crystal	theory	remark	ΔE‡ for passage through the sheet, relative to the landing site [eV]
single Ir atom on freestanding 1H-MoS₂ monolayer with an S divacancy formed by removing the top and bottom S atoms of one column	r²SCAN+rVV10	not checked against measurements; leaving the opening costs more	1.80